According to PET-OMat-S (machine-learned potential), Nb4Ta3TiSi4 (C2/m, No. 12) (remark: doubtful: the cell and its end members may not have kept one structure) has an excess enthalpy over a mechanical mixture of I4/mmm NbTiSi and I4/mmm NbTaSi of -8.731 meV/atom.